Calculated properties

## Mg at the Σ11 (113)[1-10] symmetric tilt grain boundary in bcc Mo, substituting for Mo 1.1 Å from the boundary plane, one solute atom per 0.99 nm²
DFT-r2SCAN results
remark: this method missed its lab check
energy of the segregated solute minus that of the solute on a substitutional site in bulk Mo: 0.02 eV